amorphous In-Ga oxide (In:Ga = 1:5), Ga atom (bonded to 4 O; 3.79 Å from the defect) at an O vacancy (charge +2; the missing O was bonded to 3 Ga; nearest metals Ga at 1.8 Å, Ga at 2.0 Å, Ga at 2.3 Å, Ga at 2.5 Å and Ga at 3.2 Å); r2SCAN (remark: not checked against measurements; a learned potential made the glass; includes a lasting rearrangement of the glass; without the cell's charged background, about 0.2 eV higher per unit of positive charge; with the core hole its sign may differ); initial-state Ga 1s core-level binding energy shift relative to the Ga average in the defect-free film: 0.27 eV; Ga 1s BE shift (initial state only, same atom, defective minus pristine): 0.50 eV
the reaction CHCHCHCCH* + O* → CHCCHCHC* + OH* on Cu(111); harmonic transition-state theory on optB88-vdW//rev-vdW-DF2 (remark: the same calculation in rev-vdW-DF2 missed its lab check on barriers); log10 k_fwd (s⁻¹ per site, unit coverages) at 200 °C: 3.3; log10 k_fwd (s⁻¹ per site, unit coverages) at 300 °C: 5.0; log10 k_fwd (s⁻¹ per site, unit coverages) at 400 °C: 6.2; base-10 logarithm of the per-site reverse rate constant in s⁻¹ at 300 °C and unit coverages: 4.3
e + SbCl2(NiPr2) → Cl + SbCl(NiPr2)+ + 2e (dissociative ionization, gas phase); r2SCAN-D4//ωB97X-D3(BJ) (remark: not checked against measurements); thermochemical threshold at 0 K: 10.06 eV
gaseous ZrCpMe, name: (cyclopentadienyl)(methyl)zirconium; G0W0@ωB97X-D3(BJ)//ωB97X-D3(BJ) (remark: not checked against measurements); E_B of occupied level 7 (numbered from the HOMO, degenerate levels grouped): 13.3 eV; E_B of occupied level 8 (numbered from the HOMO, degenerate levels grouped): 13.6 eV; E_B of occupied level 9 (numbered from the HOMO, degenerate levels grouped): 13.9 eV; E_B of occupied level 10 (numbered from the HOMO, degenerate levels grouped): 17.7 eV; E_B of occupied level 11 (numbered from the HOMO, degenerate levels grouped): 18.2 eV; E_B of occupied level 12 (numbered from the HOMO, degenerate levels grouped): 20.5 eV
amorphous In-Ga-O with In:Ga = 1:2, Ga atom (bonded to 4 O; 3.61 Å from the defect) at an O vacancy holding one H (charge -1; as H on metal; the missing O was bonded to 3 Ga; nearest metals Ga at 1.9 Å, Ga at 2.1 Å, Ga at 2.4 Å, Ga at 2.7 Å and Ga at 3.4 Å); r2SCAN (remark: such values missed their lab check; a learned potential made the glass; it may ionize in a larger cell; metals trap two of the electrons, and in HSE06 such forms are almost never as stable as charge +1; the sign means little, as η is near 1); NQCC C_Q for Ga-71: -28.4 MHz; EFG asymmetry parameter η: 0.95
wurtzite AlN (P63mc), Al on N's site, net spin 0 μB at charge +4 and 1 μB at charge +3; r2SCAN (remark: the same atoms are lower as another defect; one charge is never the lowest (negative U); an unsure charge correction; this method missed its lab check); (+4/+3) level relative to the valence band maximum: 1.90 eV; (+4/+3) level's depth below the conduction band minimum: 3.01 eV
monoclinic O2Zr (P21/c), Mg_Zr, total magnetic moment 0 μB for q = 0 and 1 μB for q = -1; HSE06 (remark: one charge is never the lowest (negative U)); generalized coordinate change ΔQ, charge states 0/-1: 5.28 amu^½ Å; largest atomic displacement between the 0 and -1 charge states: 0.84 Å
monolayer of MoS2, then modified (S replaced by 2 O: 11.5 per nm²), recoil ejection of MoO4 from the surface, kick along the outward normal to the group MoO4 as a whole with ligands that it shared with its neighbours, which has 2 Mo-O and 3 O-Mo bonds to the surface and whose Mo lies 1.85 Å below the highest atom, 1.40 nm² cell at 0 K, one trajectory after a recoil of 24.06 eV, the departing fragment being the kicked atoms with any ligands that hung on them, less any that have broken away; r2SCAN molecular dynamics; local magnetic moment of the ejected fragment (atomic spheres) at 9.73 fs: 0.00 μB; local magnetic moment of the ejected fragment (atomic spheres) at 20.14 fs: 0.00 μB; local magnetic moment of the ejected fragment (atomic spheres) at 30.7 fs: 0.00 μB; local magnetic moment of the ejected fragment (atomic spheres) at 42.78 fs: 0.00 μB; local magnetic moment of the ejected fragment (atomic spheres) at 57.12 fs: 0.00 μB; local magnetic moment of the ejected fragment (atomic spheres) at 69.76 fs: 0.00 μB
OZn, Pt_Zn, charge -1, spin 1/2, about Cs symmetry, nucleus: O with 3 Zn at 1.95 Å and 1 Pt at 2.29 Å, 2.29 Å from the atom with the most spin; DD-PBE0 on HSE06 geometries; isotropic ¹⁷O hyperfine constant A_iso: -108 MHz; ¹⁷O anisotropic HFCC A_aniso (A∥ = A_iso + 2A_aniso): -21.8 MHz; ¹⁷O quadrupole coupling constant: -2.13 MHz; spin-up minus spin-down electron count in the atom's Voronoi cell: 0.136 electrons
γ-InSe (R3m) doped with Cd on 3.12% of the In sites (5.3×10²⁰ cm⁻³), bulk, neutral dopants in a periodic supercell, site with 3 Se and 1 In neighbors below the layer midplane (along z), pristine r2SCAN+rVV10 lattice constants, 3m site symmetry, SOC neglected; r2SCAN on r2SCAN+rVV10 geometries (remark: the same calculation in HSE06 missed its lab check; another form is close in energy, and other methods may prefer it); computed E_g(doped) − E_g(undoped), taken between host-like band edges: -0.018 eV
gaseous RuF3Cl, name: chlorotrifluororuthenium; binary-encounter-Bethe (BEB) theory on G0W0 levels//ωB97X-D3(BJ) (remark: not checked against measurements; a ground state's spin is unsure); total electron-impact ionization cross section at 15 eV: 0.536 Å²; total electron-impact ionization cross section at 20 eV: 2.62 Å²; total electron-impact ionization cross section at 30 eV: 6.13 Å²; total electron-impact ionization cross section at 50 eV: 9.58 Å²; total electron-impact ionization cross section at 70 eV: 10.8 Å²; total electron-impact ionization cross section at 100 eV: 11.2 Å²
bare Ni(111), ordered monolayer of the thiol C8H18S (R-SH → RS* + ½ H2, R = octyl), 3.85 molecules per nm², 1 per cell; rev-vdW-DF2 (remark: this kind of calculation missed its lab check); monolayer height, measured from the uncoated surface's highest atom to the molecules' highest atom with H omitted: 8.3 Å
HF-modified (0.9 nm⁻²) reconstructed a-InGaZnO4 surface with OH, recoil ejection of F from the surface, single recoil event of 5.699 eV, F knocked outward at 0° to the surface normal, starting 0.22 Å below the highest atom, 1 F-Ga bond to the substrate, 1.16 nm² supercell at 0 K; r2SCAN molecular dynamics (remark: the fragment may still share charge with the slab where its flight was stopped; a learned potential made the glass); restoring force on F at 7.27 fs: 2.30 eV/Å; restoring force on F at 15.44 fs: 2.14 eV/Å; restoring force on F at 24.42 fs: 1.56 eV/Å; restoring force on F at 33.42 fs: 1.00 eV/Å; restoring force on F at 45.42 fs: 0.59 eV/Å; restoring force on F at 57.42 fs: 0.25 eV/Å
GaAs (F-43m) with Hg on 1.56% of the Ga sites (3.4×10²⁰ cm⁻³), periodic array of neutral dopants, at the undoped r2SCAN lattice, no spin-orbit coupling; r2SCAN (remark: the same calculation in HSE06 missed its lab check); computed E_g(charged) − E_g(neutral) for the undoped host with as many holes in jellium: 0.003 eV; blue shift of the absorption edge of the undoped host at the same hole concentration in jellium: 0.287 eV; optical effective mass m*_opt of the dopant-free host with as many holes and a uniform neutralizing background: 0.397 mₑ; unscreened plasmon energy of the undoped host at matched hole density in a homogeneous neutralizing background: 1.09 eV
a single Cu adatom at an A step (with a square microfacet) of Os(0001); transition-state theory on r2SCAN+rVV10 (remark: this method missed its lab check on barriers); edge-diffusion jump rate per path along the base of the step at 25 °C: 27 s⁻¹; edge-diffusion jump rate per path along the base of the step at 100 °C: 5300 s⁻¹; edge-diffusion jump rate per path along the base of the step at 250 °C: 2.2e+06 s⁻¹; edge-diffusion jump rate per path along the base of the step at 400 °C: 6e+07 s⁻¹
α-cristobalite SiO2(101) at a hydroxyl coverage of 4.9 nm⁻² (one OH per silanol Si), reaction O-Ta(NtBu)(NMe2)2* + H2O → O-Ta(NtBu)(NMe2)(OH)* + HNMe2 (co-reactant's ligand exchange; following O-H* + Ta(NtBu)(NMe2)3 → O-Ta(NtBu)(NMe2)2* + HNMe2; the grafted Ta is bonded to one O of the surface), 1.63 nm² surface cell; r2SCAN+rVV10; E_HOMO (slab, vs. vacuum, before reaction): -5.35 eV; position of the initial slab's lowest empty electronic state relative to E_vac: -1.02 eV; vacuum-aligned highest occupied eigenvalue of the slab in the final state without any gas-phase product: -5.73 eV; lowest unoccupied eigenvalue of the final-state slab (E_vac = 0, any gas-phase product removed): -1.17 eV